Task: estimate the WC result for trigonal TaNi₂P₂ in P3̄m1, No. 164.
Answer: volume 13 Å³/atom

Task: estimate the DFT-r2SCAN result for cubic ordered Ga₀.₂₅Al₀.₇₅N in P4̄3m, No. 215 (+0.75% isotropic strain within the (111) plane).
Answer: volume 11 Å³/atom

Task: estimate the DFT (LDA) result for trigonal InGeSbTe₃ in P3m1, No. 156 (remark: doubtful: the gap is so narrow that the bands may be crossed or inverted).
Answer: calculated Eg^dir 0.211 eV

Q: What does PET-OMAD-S (machine-learned potential) give for Ti3CoIr2Al6 in Cmmm (at 5 GPa)?
A: The volume is 14 Å³/atom.